Relaxed structures from a DFT study of EtSH adsorbed on bare rutile GeO2(110)

They can include metastable forms and reference structures, such as a clean host or a free molecule. Learned potentials proposed many of the starting structures, and made any amorphous part.

A slab (C2Ge48H6O96S), relaxed in r2SCAN+rVV10 with the first 72 atoms held:
153
Lattice="10.6193 0 0 3.3333 10.0826 0 0 0 33" pbc="T T F"
O 6.471 0.84 5
O 8.796 2.521 5
O 11.121 4.201 5
O 2.828 5.881 5
O 5.153 7.562 5
O 7.479 9.242 5
Ge 5.308 0 6.067
Ge 7.633 1.681 6.067
Ge 9.959 3.361 6.067
Ge 12.284 5.041 6.067
Ge 3.99 6.722 6.067
Ge 6.316 8.402 6.067
O 8.778 0.096 6.162
O 4.163 1.584 6.163
O 11.103 1.776 6.162
O 6.489 3.264 6.163
O 2.809 3.457 6.162
O 8.814 4.944 6.163
O 5.135 5.137 6.162
O 11.139 6.625 6.163
O 7.46 6.818 6.162
O 2.846 8.305 6.163
O 9.786 8.498 6.162
O 5.171 9.986 6.163
Ge 10.618 0 6.459
Ge 2.324 1.68 6.459
Ge 4.649 3.361 6.459
Ge 6.975 5.041 6.459
Ge 9.3 6.722 6.459
Ge 11.626 8.402 6.459
O 6.47 0.84 7.44
O 8.796 2.52 7.44
O 11.121 4.2 7.44
O 2.827 5.881 7.44
O 5.153 7.561 7.44
O 7.478 9.242 7.44
O 10.617 0 8.256
O 2.323 1.68 8.256
O 4.649 3.361 8.256
O 6.974 5.041 8.256
O 9.299 6.722 8.256
O 11.625 8.402 8.256
Ge 6.47 0.84 9.282
Ge 8.795 2.52 9.282
Ge 11.121 4.2 9.282
Ge 2.827 5.881 9.282
Ge 5.152 7.561 9.282
Ge 7.478 9.242 9.282
O 8.347 0.692 9.391
O 4.593 0.988 9.39
O 10.672 2.372 9.391
O 6.918 2.668 9.39
O 2.378 4.053 9.391
O 9.244 4.349 9.39
O 4.704 5.733 9.391
O 11.569 6.029 9.39
O 7.029 7.413 9.391
O 3.276 7.71 9.39
O 9.355 9.094 9.391
O 5.601 9.39 9.39
Ge 1.161 0.84 9.512
Ge 3.486 2.52 9.512
Ge 5.811 4.201 9.512
Ge 8.137 5.881 9.512
Ge 10.462 7.562 9.512
Ge 12.788 9.242 9.512
O 10.617 -0.001 10.677
O 2.323 1.68 10.677
O 4.649 3.36 10.677
O 6.974 5.041 10.677
O 9.3 6.721 10.677
O 11.625 8.402 10.677
O 11.106 4.192 11.248
O 2.829 5.882 11.243
O 5.152 7.562 11.249
O 7.477 9.242 11.244
O 6.483 0.851 11.251
O 8.794 2.521 11.271
Ge 5.312 0.004 12.393
Ge 12.279 5.038 12.388
Ge 3.989 6.722 12.412
Ge 6.315 8.403 12.411
O 8.744 0.142 12.546
O 4.198 1.533 12.529
Ge 7.648 1.69 12.458
O 11.069 1.823 12.546
O 6.521 3.219 12.548
Ge 9.942 3.349 12.454
O 2.773 3.508 12.527
O 8.846 4.899 12.549
O 5.096 5.191 12.532
O 11.175 6.574 12.529
O 7.42 6.871 12.532
O 2.883 8.252 12.533
O 9.748 8.55 12.526
O 5.209 9.933 12.533
Ge 10.617 -0.001 12.643
Ge 2.324 1.68 12.638
Ge 4.646 3.361 12.635
Ge 6.973 5.042 12.639
Ge 9.299 6.725 12.634
Ge 11.625 8.4 12.641
O 11.142 4.212 13.645
O 6.45 0.828 13.653
O 8.795 2.518 13.737
O 2.829 5.882 13.663
O 5.153 7.562 13.671
O 7.476 9.24 13.665
O 2.34 1.671 14.484
O 4.629 3.37 14.479
O 6.957 5.061 14.488
O 9.292 6.749 14.478
O 11.628 8.382 14.484
O 3.345 10.065 14.486
Ge 6.456 0.829 15.437
Ge 11.135 4.213 15.424
Ge 2.834 5.888 15.455
Ge 5.151 7.564 15.462
Ge 7.471 9.237 15.457
Ge 8.802 2.517 15.649
O 8.274 0.702 15.694
O 10.685 2.447 15.7
O 6.902 2.598 15.708
O 9.312 4.346 15.667
Ge 1.157 0.854 15.831
O 4.619 0.928 15.761
O 2.35 4.114 15.759
Ge 5.804 4.184 15.821
O 4.675 5.787 15.772
Ge 8.154 5.88 15.814
O 11.617 5.984 15.757
O 6.988 7.458 15.774
O 3.318 7.662 15.776
O 9.305 9.138 15.765
O 5.635 9.336 15.775
Ge 12.771 9.254 15.846
Ge 3.483 2.519 15.857
Ge 10.464 7.564 15.855
O 10.585 0.053 16.916
O 2.315 1.683 16.93
O 4.647 3.366 16.926
O 7.009 4.996 16.915
O 9.302 6.707 16.924
O 11.626 8.398 16.931
H 7.88 3.727 17.932
S 8.655 2.593 18.073
H 10.284 4.345 18.114
H 11.001 2.718 18.357
C 10.196 3.395 18.649
C 10.154 3.624 20.148
H 9.34 4.293 20.426
H 11.093 4.084 20.462
H 10.036 2.684 20.688

A slab (C2Ge48H6O96S), relaxed in r2SCAN+rVV10 with the first 72 atoms held:
153
Lattice="10.6193 0 0 3.3333 10.0826 0 0 0 33" pbc="T T F"
O 6.471 0.84 5
O 8.796 2.521 5
O 11.121 4.201 5
O 2.828 5.881 5
O 5.153 7.562 5
O 7.479 9.242 5
Ge 5.308 0 6.067
Ge 7.633 1.681 6.067
Ge 9.959 3.361 6.067
Ge 12.284 5.041 6.067
Ge 3.99 6.722 6.067
Ge 6.316 8.402 6.067
O 8.778 0.096 6.162
O 4.163 1.584 6.163
O 11.103 1.776 6.162
O 6.489 3.264 6.163
O 2.809 3.457 6.162
O 8.814 4.944 6.163
O 5.135 5.137 6.162
O 11.139 6.625 6.163
O 7.46 6.818 6.162
O 2.846 8.305 6.163
O 9.786 8.498 6.162
O 5.171 9.986 6.163
Ge 10.618 0 6.459
Ge 2.324 1.68 6.459
Ge 4.649 3.361 6.459
Ge 6.975 5.041 6.459
Ge 9.3 6.722 6.459
Ge 11.626 8.402 6.459
O 6.47 0.84 7.44
O 8.796 2.52 7.44
O 11.121 4.2 7.44
O 2.827 5.881 7.44
O 5.153 7.561 7.44
O 7.478 9.242 7.44
O 10.617 0 8.256
O 2.323 1.68 8.256
O 4.649 3.361 8.256
O 6.974 5.041 8.256
O 9.299 6.722 8.256
O 11.625 8.402 8.256
Ge 6.47 0.84 9.282
Ge 8.795 2.52 9.282
Ge 11.121 4.2 9.282
Ge 2.827 5.881 9.282
Ge 5.152 7.561 9.282
Ge 7.478 9.242 9.282
O 8.347 0.692 9.391
O 4.593 0.988 9.39
O 10.672 2.372 9.391
O 6.918 2.668 9.39
O 2.378 4.053 9.391
O 9.244 4.349 9.39
O 4.704 5.733 9.391
O 11.569 6.029 9.39
O 7.029 7.413 9.391
O 3.276 7.71 9.39
O 9.355 9.094 9.391
O 5.601 9.39 9.39
Ge 1.161 0.84 9.512
Ge 3.486 2.52 9.512
Ge 5.811 4.201 9.512
Ge 8.137 5.881 9.512
Ge 10.462 7.562 9.512
Ge 12.788 9.242 9.512
O 10.617 -0.001 10.677
O 2.323 1.68 10.677
O 4.649 3.36 10.677
O 6.974 5.041 10.677
O 9.3 6.721 10.677
O 11.625 8.402 10.677
O 11.107 4.192 11.249
O 2.826 5.884 11.244
O 5.151 7.563 11.248
O 7.476 9.244 11.243
O 6.482 0.851 11.251
O 8.793 2.522 11.271
Ge 5.312 0.005 12.393
Ge 12.278 5.038 12.392
Ge 3.989 6.721 12.411
Ge 6.315 8.402 12.409
O 8.744 0.143 12.545
O 4.198 1.534 12.532
Ge 7.646 1.691 12.456
O 11.068 1.823 12.544
O 6.52 3.219 12.549
Ge 9.942 3.352 12.454
O 2.773 3.509 12.525
O 8.846 4.9 12.549
O 5.095 5.191 12.529
O 11.175 6.575 12.53
O 7.42 6.872 12.529
O 2.883 8.254 12.536
O 9.748 8.55 12.525
O 5.208 9.933 12.535
Ge 10.617 0.001 12.64
Ge 2.323 1.681 12.635
Ge 4.646 3.362 12.637
Ge 6.973 5.043 12.642
Ge 9.298 6.725 12.639
Ge 11.624 8.401 12.635
O 6.454 0.826 13.654
O 8.796 2.519 13.735
O 11.143 4.21 13.65
O 2.829 5.882 13.664
O 5.153 7.56 13.67
O 7.475 9.238 13.661
O 2.332 1.678 14.48
O 4.627 3.377 14.483
O 6.954 5.066 14.486
O 9.291 6.751 14.482
O 11.625 8.386 14.48
O 3.342 10.07 14.488
Ge 6.458 0.829 15.441
Ge 11.132 4.215 15.433
Ge 2.832 5.888 15.456
Ge 5.151 7.562 15.46
Ge 7.468 9.237 15.451
Ge 8.783 2.534 15.638
O 8.278 0.707 15.699
O 4.613 0.931 15.737
O 10.682 2.449 15.716
O 6.906 2.603 15.699
O 9.311 4.348 15.665
Ge 1.161 0.858 15.828
O 2.35 4.116 15.764
Ge 5.812 4.19 15.83
O 4.668 5.79 15.781
Ge 8.151 5.875 15.839
O 11.616 5.988 15.756
O 6.984 7.463 15.778
O 3.314 7.667 15.767
O 9.301 9.141 15.763
Ge 12.769 9.249 15.819
O 5.628 9.339 15.767
Ge 3.483 2.524 15.851
Ge 10.457 7.563 15.853
O 10.583 0.041 16.917
O 2.325 1.676 16.926
O 4.656 3.354 16.928
O 7.009 4.989 16.917
O 9.297 6.723 16.929
O 11.625 8.409 16.924
H 6.011 1.248 17.786
H 9.588 1.334 18.053
S 9.028 2.581 18.071
H 7.322 0.157 18.371
C 6.695 1.019 18.608
H 6.904 3.174 18.844
C 7.484 2.259 18.984
H 6.045 0.743 19.44
H 7.814 2.218 20.023

A slab (C2Ge48H6O96S), relaxed in r2SCAN+rVV10 with the first 72 atoms held:
153
Lattice="10.6193 0 0 3.3333 10.0826 0 0 0 33" pbc="T T F"
O 6.471 0.84 5
O 8.796 2.521 5
O 11.121 4.201 5
O 2.828 5.881 5
O 5.153 7.562 5
O 7.479 9.242 5
Ge 5.308 0 6.067
Ge 7.633 1.681 6.067
Ge 9.959 3.361 6.067
Ge 12.284 5.041 6.067
Ge 3.99 6.722 6.067
Ge 6.316 8.402 6.067
O 8.778 0.096 6.162
O 4.163 1.584 6.163
O 11.103 1.776 6.162
O 6.489 3.264 6.163
O 2.809 3.457 6.162
O 8.814 4.944 6.163
O 5.135 5.137 6.162
O 11.139 6.625 6.163
O 7.46 6.818 6.162
O 2.846 8.305 6.163
O 9.786 8.498 6.162
O 5.171 9.986 6.163
Ge 10.618 0 6.459
Ge 2.324 1.68 6.459
Ge 4.649 3.361 6.459
Ge 6.975 5.041 6.459
Ge 9.3 6.722 6.459
Ge 11.626 8.402 6.459
O 6.47 0.84 7.44
O 8.796 2.52 7.44
O 11.121 4.2 7.44
O 2.827 5.881 7.44
O 5.153 7.561 7.44
O 7.478 9.242 7.44
O 10.617 0 8.256
O 2.323 1.68 8.256
O 4.649 3.361 8.256
O 6.974 5.041 8.256
O 9.299 6.722 8.256
O 11.625 8.402 8.256
Ge 6.47 0.84 9.282
Ge 8.795 2.52 9.282
Ge 11.121 4.2 9.282
Ge 2.827 5.881 9.282
Ge 5.152 7.561 9.282
Ge 7.478 9.242 9.282
O 8.347 0.692 9.391
O 4.593 0.988 9.39
O 10.672 2.372 9.391
O 6.918 2.668 9.39
O 2.378 4.053 9.391
O 9.244 4.349 9.39
O 4.704 5.733 9.391
O 11.569 6.029 9.39
O 7.029 7.413 9.391
O 3.276 7.71 9.39
O 9.355 9.094 9.391
O 5.601 9.39 9.39
Ge 1.161 0.84 9.512
Ge 3.486 2.52 9.512
Ge 5.811 4.201 9.512
Ge 8.137 5.881 9.512
Ge 10.462 7.562 9.512
Ge 12.788 9.242 9.512
O 10.617 -0.001 10.677
O 2.323 1.68 10.677
O 4.649 3.36 10.677
O 6.974 5.041 10.677
O 9.3 6.721 10.677
O 11.625 8.402 10.677
O 6.47 0.84 11.249
O 8.794 2.52 11.244
O 5.138 7.553 11.248
O 7.479 9.243 11.243
O 11.134 4.212 11.251
O 2.826 5.881 11.271
Ge 5.306 0.001 12.412
Ge 7.633 1.682 12.411
Ge 9.963 3.365 12.393
Ge 6.311 8.399 12.388
O 8.738 0.149 12.532
O 4.201 1.53 12.533
O 11.066 1.828 12.527
O 6.527 3.212 12.533
O 2.775 3.502 12.546
O 8.849 4.894 12.529
Ge 1.679 5.051 12.457
O 5.101 5.184 12.546
O 11.172 6.58 12.548
Ge 3.974 6.71 12.454
O 7.424 6.869 12.527
O 2.877 8.26 12.549
O 9.747 8.552 12.532
O 5.207 9.935 12.528
Ge 10.617 0.003 12.634
Ge 2.323 1.678 12.641
Ge 4.648 3.36 12.643
Ge 6.975 5.041 12.638
Ge 9.297 6.722 12.635
Ge 11.624 8.403 12.639
O 5.174 7.573 13.644
O 6.47 0.841 13.671
O 8.794 2.518 13.665
O 11.101 4.189 13.653
O 2.826 5.879 13.737
O 7.48 9.243 13.663
O 10.61 0.027 14.478
O 2.326 1.661 14.484
O 4.662 3.343 14.486
O 6.991 5.032 14.484
O 9.281 6.731 14.48
O 11.607 8.422 14.488
Ge 11.107 4.19 15.437
Ge 5.166 7.574 15.424
Ge 6.469 0.842 15.462
Ge 8.789 2.515 15.457
Ge 7.485 9.249 15.455
Ge 2.834 5.878 15.648
O 2.306 4.063 15.694
O 4.717 5.808 15.699
O 11.553 5.958 15.709
O 3.344 7.706 15.667
O 8.306 0.736 15.774
O 4.635 0.941 15.777
O 10.623 2.416 15.764
Ge 3.469 2.533 15.846
O 6.953 2.614 15.776
Ge 5.808 4.215 15.831
O 9.27 4.289 15.761
O 7.001 7.475 15.759
Ge 10.455 7.545 15.822
O 9.325 9.148 15.772
Ge 12.805 9.241 15.814
O 5.648 9.345 15.758
Ge 1.163 0.842 15.855
Ge 8.134 5.88 15.857
O 2.325 1.676 16.931
O 4.616 3.415 16.917
O 6.966 5.045 16.93
O 9.298 6.727 16.926
O 11.659 8.357 16.915
O 3.333 10.068 16.924
H 12.534 7.083 17.939
S 2.693 5.952 18.075
H 4.316 7.709 18.109
H 5.038 6.084 18.355
C 4.232 6.76 18.646
C 4.192 6.993 20.145
H 3.376 7.66 20.422
H 5.13 7.457 20.454
H 4.08 6.054 20.687

A slab (C2Ge48H6O96S), relaxed in r2SCAN+rVV10 with the first 72 atoms held:
153
Lattice="10.6193 0 0 3.3333 10.0826 0 0 0 33" pbc="T T F"
O 6.471 0.84 5
O 8.796 2.521 5
O 11.121 4.201 5
O 2.828 5.881 5
O 5.153 7.562 5
O 7.479 9.242 5
Ge 5.308 0 6.067
Ge 7.633 1.681 6.067
Ge 9.959 3.361 6.067
Ge 12.284 5.041 6.067
Ge 3.99 6.722 6.067
Ge 6.316 8.402 6.067
O 8.778 0.096 6.162
O 4.163 1.584 6.163
O 11.103 1.776 6.162
O 6.489 3.264 6.163
O 2.809 3.457 6.162
O 8.814 4.944 6.163
O 5.135 5.137 6.162
O 11.139 6.625 6.163
O 7.46 6.818 6.162
O 2.846 8.305 6.163
O 9.786 8.498 6.162
O 5.171 9.986 6.163
Ge 10.618 0 6.459
Ge 2.324 1.68 6.459
Ge 4.649 3.361 6.459
Ge 6.975 5.041 6.459
Ge 9.3 6.722 6.459
Ge 11.626 8.402 6.459
O 6.47 0.84 7.44
O 8.796 2.52 7.44
O 11.121 4.2 7.44
O 2.827 5.881 7.44
O 5.153 7.561 7.44
O 7.478 9.242 7.44
O 10.617 0 8.256
O 2.323 1.68 8.256
O 4.649 3.361 8.256
O 6.974 5.041 8.256
O 9.299 6.722 8.256
O 11.625 8.402 8.256
Ge 6.47 0.84 9.282
Ge 8.795 2.52 9.282
Ge 11.121 4.2 9.282
Ge 2.827 5.881 9.282
Ge 5.152 7.561 9.282
Ge 7.478 9.242 9.282
O 8.347 0.692 9.391
O 4.593 0.988 9.39
O 10.672 2.372 9.391
O 6.918 2.668 9.39
O 2.378 4.053 9.391
O 9.244 4.349 9.39
O 4.704 5.733 9.391
O 11.569 6.029 9.39
O 7.029 7.413 9.391
O 3.276 7.71 9.39
O 9.355 9.094 9.391
O 5.601 9.39 9.39
Ge 1.161 0.84 9.512
Ge 3.486 2.52 9.512
Ge 5.811 4.201 9.512
Ge 8.137 5.881 9.512
Ge 10.462 7.562 9.512
Ge 12.788 9.242 9.512
O 10.617 -0.001 10.677
O 2.323 1.68 10.677
O 4.649 3.36 10.677
O 6.974 5.041 10.677
O 9.3 6.721 10.677
O 11.625 8.402 10.677
O 6.483 0.85 11.25
O 2.827 5.883 11.243
O 5.152 7.562 11.249
O 7.476 9.243 11.243
O 8.795 2.521 11.272
O 11.107 4.191 11.25
Ge 5.312 0.004 12.391
Ge 12.278 5.037 12.391
Ge 3.989 6.721 12.411
Ge 6.315 8.402 12.41
O 8.744 0.142 12.546
O 4.198 1.533 12.53
Ge 7.648 1.691 12.456
O 11.069 1.822 12.547
O 6.521 3.218 12.547
Ge 9.942 3.351 12.457
O 2.773 3.508 12.527
O 8.847 4.899 12.547
O 5.095 5.191 12.531
O 11.175 6.574 12.528
O 7.421 6.872 12.53
O 2.884 8.253 12.534
O 9.748 8.55 12.526
O 5.208 9.933 12.534
Ge 10.617 0 12.641
Ge 2.324 1.681 12.638
Ge 4.647 3.361 12.637
Ge 6.973 5.042 12.64
Ge 9.299 6.724 12.638
Ge 11.624 8.4 12.634
O 6.45 0.829 13.65
O 8.795 2.519 13.738
O 11.143 4.21 13.651
O 2.829 5.882 13.663
O 5.152 7.561 13.67
O 7.475 9.241 13.663
O 2.338 1.674 14.483
O 4.631 3.371 14.483
O 6.956 5.062 14.483
O 9.293 6.746 14.481
O 11.628 8.381 14.478
O 3.344 10.067 14.489
Ge 6.456 0.829 15.432
Ge 11.133 4.212 15.435
Ge 2.832 5.887 15.455
Ge 5.152 7.562 15.46
Ge 7.47 9.236 15.455
Ge 8.785 2.529 15.647
O 8.277 0.703 15.692
O 10.683 2.446 15.719
O 6.904 2.597 15.71
O 9.312 4.345 15.669
Ge 1.161 0.857 15.833
O 4.62 0.928 15.762
O 2.352 4.114 15.762
Ge 5.81 4.192 15.823
O 4.67 5.789 15.774
Ge 8.152 5.872 15.839
O 11.617 5.985 15.757
O 6.985 7.461 15.776
Ge 10.46 7.559 15.85
O 3.316 7.665 15.77
O 9.306 9.138 15.754
Ge 12.77 9.246 15.82
O 5.63 9.338 15.772
Ge 3.486 2.521 15.858
O 10.58 0.042 16.918
O 2.324 1.676 16.93
O 4.656 3.362 16.928
O 7.008 4.987 16.912
O 9.298 6.723 16.927
O 11.625 8.405 16.921
H 7.008 0.268 17.959
H 9.543 1.341 18.085
S 8.977 2.583 18.086
H 6.635 2.827 18.292
C 6.985 0.769 18.929
C 7.353 2.235 18.858
H 5.979 0.675 19.34
H 7.673 0.208 19.563
H 7.431 2.673 19.854
